Calculated properties

According to r²SCAN+rVV10, La₂Ni₂Ag (Cmmm) has a G of 19 GPa and a Young's modulus E of 52 GPa.
At the r2SCAN level, Rb2Ti6O13 (C2/m) shows a G of 61 GPa and a Young's modulus E of 158 GPa.
According to r2SCAN, NbO (Pm3̄m) has a G of 158 GPa and a Young's modulus E of 394 GPa.
According to r2SCAN, Zn₂InSbO₆ (R3) has a G of 74 GPa and a Young's modulus E of 195 GPa.
At the r²SCAN+D4 level, As2TeS6 (C2/m) shows a G of 18 GPa and a Young's modulus E of 47 GPa.
At the r2SCAN level, PtSi₂ (Pnnm) shows a G of 80 GPa and a Young's modulus E of 205 GPa.
According to r2SCAN, Rh₃CuZn₄ (I4/mmm) has a G of 73 GPa and a Young's modulus E of 192 GPa.
At the r²SCAN+U level, Sr₁₂ZnCo₅Si₁₂O₄₂ (P1) shows a G of 44 GPa and a Young's modulus E of 114 GPa.
According to r2SCAN, YSc₂S₄ (C2/m) has a G of 46 GPa and a Young's modulus E of 112 GPa.
According to r2SCAN, L12 TaRh₃ has a G of 165 GPa and a Young's modulus E of 416 GPa.
According to r²SCAN+U, ZnMnGeO4 (Pnma) has a G of 48 GPa and a Young's modulus E of 127 GPa.
At the r²SCAN+rVV10 level, ScAsO3 (R3m) shows a G of 33 GPa and a Young's modulus E of 90 GPa.
According to r2SCAN, LiIrAl₂ (Fm3̄m) has a G of 68 GPa and a Young's modulus E of 177 GPa.
According to r²SCAN+rVV10, CaY (R3̄m) has a G of 16 GPa and a Young's modulus E of 41 GPa.
At the r²SCAN+rVV10 level, PdSiSe3 (C2/m) shows a G of 13 GPa and a Young's modulus E of 32 GPa.
At the r2SCAN level, Ba₂CdAs₂ (Ibam) shows a G of 18 GPa and a Young's modulus E of 46 GPa.